DFT results

DFT-PBEsol run on Al3P2As in P3m1, No. 156, point defect Si_As, 1/4 substitution (remark: doubtful: the moment doesn't fit the electron count, so bands are partly filled on this k-mesh) finished: calculated largest gap near EF = 0.586 eV, calculated energy separation between the highest filled and lowest empty states = 0.000 eV
DD-PBE0 run on Mg2SiO4 in P-3m1, No. 164, point defect Se_Si, 1/6 substitution finished: calculated largest gap near EF = 6.186 eV, calculated energy separation between the highest filled and lowest empty states = 6.186 eV [expt.: undoped Mg2SiO4 (forsterite, Pnma): band gap 8.8 eV (298 K, approximate value)]